First-principles data

rock-salt CZr, (001) surface plane, 7.0 Å film by r²SCAN -> work function 3.72 eV [experimental value: CZr (Fm-3m): work function 3.8 eV]
zinc-blende InN, indium-site lead, 1 in 16 by PET-MAD-S 1.6 (machine-learned potential) -> substitution energy 1.43 eV
AgCuAl3 in P3m1, (11-20) surface, 6.4 Å film by PBE -> work function 4.43 eV
ordered Sn0.25Si0.25Ge0.5 in No. 156, neutral vacancy on the germanium sublattice (next to 3 Ge and 1 Sn), 36-atom cell, from the pure elements by r²SCAN (remark: doubtful: it includes the strain energy of another functional's geometry) -> defect formation energy 2.46 eV